compound	system	theory	remark	result
bare Cu(111)	reaction AlHMe2 → AlMe2* + H* (AlHMe2 = hydridodimethylaluminium) at a full inhibitor layer of butanethiol (bound by BuSH → C4H9S* + ½ H2; 6.1 per nm²), less one molecule per cell,, 1.48 nm² cell, gas at 10 Pa	transition-state theory on rev-vdW-DF2//r2SCAN+rVV10	not checked against measurements; with estimated vibrations	Arrhenius activation energy of the reaction from the adsorbed state (250 °C) 0.29 eV; log10 of the rate constant of the reaction from the adsorbed state in s⁻¹ (250 °C) 10.5; log10 of the reverse rate constant in s⁻¹ (250 °C) 9.9; log10 of the reaction probability per collision (250 °C) 0.0
methylated amorphous SiO2 (a model of SiOCH), with 2.8 Si-CH3 and 1.4 OH per nm², carrying the product of O-H* + Ru(EtCp)(NC4H4) → O-Ru(EtCp)* + pyrrole	H2 adsorbed, 1.45 nm² cell	transition-state theory on ωB97M-V//r2SCAN+rVV10	not checked against measurements; one patch of a glass that a learned potential made; the reference surface relaxed to a lower form; the slab may have a lower form	Arrhenius activation energy of molecular desorption (250 °C) 0.49 eV; log10 of the rate constant of molecular desorption in s⁻¹ (150 °C) 9.4; log10 of the rate constant of molecular desorption in s⁻¹ (250 °C) 10.6; log10 of the rate constant of molecular desorption in s⁻¹ (350 °C) 11.3; log10 of the rate constant of molecular desorption in s⁻¹ (450 °C) 11.8
m-HfO₂(-111) with surface hydroxyls present as bridging OH (2.3 nm⁻²) and terminal OH (2.3 nm⁻²)	reaction [C6H5N]H* + Hf(NMe2)4 → [C6H5N]Hf(NMe2)3* + HNMe2 (Hf(NMe2)4 = tetrakis(dimethylamido)hafnium) at a full inhibitor layer of aniline (bound by aniline + OH* → C6H6N* + H2O; 4.6 per nm²), less one molecule per cell,, 1.31 nm² surface unit cell, gas-phase pressure of 10 Pa	transition-state theory on rev-vdW-DF2//r2SCAN+rVV10	not checked against measurements; from a constrained structure, not a true saddle; the final products' energy is unknown; with estimated vibrations	log10 of the net rate per site in s⁻¹, ignoring competing reactions (150 °C) -52.5; log10 of the net rate per site in s⁻¹, ignoring competing reactions (250 °C) -44.1; log10 of the net rate per site in s⁻¹, ignoring competing reactions (350 °C) -38.4
bare W(110)	Mo(C6H6)2 adsorbed on a full inhibitor layer of butanethiol (bound by BuSH → C4H9S* + ½ H2; 6.1 per nm²), 1.48 nm² cell, gas at 10 Pa	transition-state theory on rev-vdW-DF2//r2SCAN+rVV10	not checked against measurements; a structure isn't fully relaxed; with estimated vibrations	log10 of the equilibrium fractional coverage by the intact molecule, ignoring reactions (250 °C) -8.5
amorphous Ta2O5 with 4.7 OH per nm², carrying the product of O-H* + Mo(C6H6)2 → O-Mo(C6H6)(C6H6·H)*	H2 adsorbed, 1.27 nm² cell, gas at 10 Pa	transition-state theory on optB88-vdW//r2SCAN+rVV10	not checked against measurements; one patch of a glass that a learned potential made; the slab has a lower form	log10 of the equilibrium fractional coverage by the intact molecule, ignoring reactions (250 °C) -7.3
amorphous MoO3 with 4.1 OH per nm² (a model of molybdenum's native oxide)	reaction O-H* + HfCl4 → O-HfCl3* + HCl at a full inhibitor layer of ethanol (bound by EtOH + OH* → C2H5O* + H2O; 3.4 per nm²), less one molecule per cell,, 1.46 nm² cell	ωB97M-V//r2SCAN+rVV10	not checked against measurements; one patch of a glass that a learned potential made	reaction energy (from the separated reactants to the separated products) 0.08 eV
clean Mo(110)	reaction [C12H28NSi]* + MoO2Cl2 → Cl* + [C12H28NSi]MoO2Cl* at a full inhibitor layer of (dimethylamino)dimethyl(octyl)silane (bound by SiMe2(nOct)(NMe2) → SiC12H28N* + ½ H2; 2.6 per nm²), cell footprint 1.54 nm²	optB88-vdW//r2SCAN+rVV10	not checked against measurements; the top may be a constrained point on the way into the layer	transition-state energy (relative to the separated reactants) 0.05 eV
clean Ru(0001)	reaction [C8H17O3P]H* + Hf(NMe2)4 → [C8H17O3P]Hf(NMe2)3* + HNMe2 (Hf(NMe2)4 = tetrakis(dimethylamido)hafnium) at a full inhibitor layer of octylphosphonic acid (bound by OctPO3H2 → PC8H18O3* + ½ H2; 5.7 per nm²), less one molecule per cell,, cell footprint 1.57 nm²	rev-vdW-DF2//r2SCAN+rVV10	not checked against measurements; a lower path may exist; from a constrained structure, not a true saddle; the reference layer relaxed to a lower form	transition-state energy (relative to the separated reactants) 5.62 eV; activation barrier (from the adsorbed state) 6.24 eV
bare cubic TaN(100), distorted	reaction [C2H6N]* + HfCl4 → Cl* + [C2H6N]HfCl3 at a full inhibitor layer of bis(dimethylamino)dimethylsilane (bound by SiMe2(NMe2)2 → SiC4H12N* + C2H6N*; 1.3 per nm²), 1.54 nm² surface unit cell, gas-phase pressure of 10 Pa	transition-state theory on rev-vdW-DF2//r2SCAN+rVV10	not checked against measurements; from a constrained structure, not a true saddle; its electronic state is in doubt; the ideal slab's distortion is peculiar to this cell; the true top may be higher; with estimated vibrations	Arrhenius activation energy of the reaction from the adsorbed state (250 °C) 1.18 eV; log10 of the rate constant of the reaction from the adsorbed state in s⁻¹ (250 °C) 1.8; log10 of the reaction probability per collision (250 °C) -5.6
pristine TiN(100)	reaction [C4H9S]* + MoO2Cl2 → Cl* + [C4H9S]MoO2Cl at a full inhibitor layer of butanethiol (bound by BuSH → C4H9S* + ½ H2; 5.6 per nm²), 1.78 nm² surface unit cell, gas-phase pressure of 10 Pa	transition-state theory on optB88-vdW//r2SCAN+rVV10	not checked against measurements; from a constrained structure, not a true saddle; the reference layer relaxed to a lower form; the top may be a constrained point on the way into the layer; with estimated vibrations	Arrhenius activation energy of the reaction from the adsorbed state (400 °C) 1.52 eV; log10 of the rate constant of the reaction from the adsorbed state in s⁻¹ (400 °C) 0.8; log10 of the reaction probability per collision (400 °C) -13.4
pristine NiAl(110)	reaction BuSH → SBu* + H* (by S-H scission; BuSH = butanethiol), cell footprint 0.92 nm²	optB88-vdW//r2SCAN+rVV10	not checked against measurements	reaction energy (from the separated reactants to the adsorbed products, with the surface annealed) -1.54 eV
hydroxylated m-ZrO₂(-111), bridging OH coverage 4.5 nm⁻²	reaction O-H* + MoCl5 → O-MoCl4* + HCl at a full inhibitor layer of butanal (bound by butanal + H* → C4H9O*; 3.0 per nm²), less one molecule per cell,, cell footprint 1.33 nm²	r2SCAN+rVV10	not checked against measurements	transition-state energy (relative to the separated reactants) -0.98 eV; activation barrier (from the adsorbed state) 0.62 eV; shift of the transition-state energy by the inhibitor (inhibited less uninhibited surface, each at its best site) 1.11 eV; reaction energy (from the separated reactants to the adsorbed products) -1.87 eV; reaction energy (from the separated reactants to the separated products) -1.47 eV
hydroxylated rutile SnO2(110), with 4.7 terminal OH and 4.7 bridging OH per nm²	reaction O-H* + MoOCl4 → O-MoCl4(OH)*, 1.29 nm² cell, gas at 10 Pa	transition-state theory on rev-vdW-DF2//r2SCAN+rVV10	this method missed its lab check on sticking probabilities; a lower, reacted state exists; includes a surface proton's move; other bonds change too; sensitive to the slab's thickness; the saddle may be that of another motion; with estimated vibrations	log10 of the rate constant of the reaction from the adsorbed state in s⁻¹ (250 °C) 5.6
amorphous Si₃N₄ surface with 4.3 F atoms and 4.3 NH groups per nm²	bis(cyclopentadienyl)ruthenium adsorbed, 1.16 nm² surface unit cell, gas-phase pressure of 10 Pa	transition-state theory on rev-vdW-DF2//r2SCAN+rVV10	not checked against measurements; one patch of a glass that a learned potential made; the slab has a lower form	log10 of the equilibrium fractional coverage by the intact molecule, ignoring reactions (250 °C) -7.7
Si(110) slab with one H adsorbed on each Si atom of the top layer	reaction Si-H* + Si3H8 → Si-SiH3* + SiH3(SiH3), 1.25 nm² surface unit cell, gas-phase pressure of 10 Pa	transition-state theory on r2SCAN+rVV10	this method missed its lab check on sticking probabilities	Arrhenius activation energy of the reaction from the adsorbed state (250 °C) 2.29 eV; log10 of the prefactor of the reaction from the adsorbed state in s⁻¹ (250 °C) 11.7; log10 of the rate constant of the reaction from the adsorbed state in s⁻¹ (250 °C) -10.4; log10 of the reverse rate constant in s⁻¹ (250 °C) -10.9; log10 of the reaction probability per collision (250 °C) -24.6
a-Si₂N₂O with NH₂, OH and NH surface densities of 1.7, 3.4 and 3.4 nm⁻²	methoxo(methyl)bis(methylcyclopentadienyl)hafnium adsorbed, cell footprint 1.18 nm²	transition-state theory on optB88-vdW//r2SCAN+rVV10	not checked against measurements; one patch of a glass that a learned potential made; the slab has a lower form	Arrhenius activation energy of molecular desorption (250 °C) 1.27 eV; log10 of the rate constant of molecular desorption in s⁻¹ (150 °C) 3.7; log10 of the rate constant of molecular desorption in s⁻¹ (250 °C) 6.6; log10 of the rate constant of molecular desorption in s⁻¹ (350 °C) 8.6; log10 of the rate constant of molecular desorption in s⁻¹ (450 °C) 10.0